1. lithium iron nitride (Ibam), 4 GPa: DFT-PBE density of states within about 0.4 eV of the Fermi level 0.342 states/eV per atom, spin polarisation near the Fermi level -38.78 %, largest spin moment on one atom 0.707 μB
2. Sc₂Al₃BN₆ (P3m1): DFT-PBE hole mass (harmonic mean over directions) 1.397 m_e
3. BaNaAgSnSe₄ (C2), 2 GPa: DFT-PBE calculated smallest direct gap 1.135 eV
4. B₂NP (P6̄m2): rev-vdW-DF2 shear modulus (Hill average) 43.69 GPa, Young's modulus (Hill average) 113.0 GPa, elastic constant C11 438.1 GPa, elastic constant C12 229.0 GPa, elastic constant C13 0.17 GPa, elastic constant C33 32.98 GPa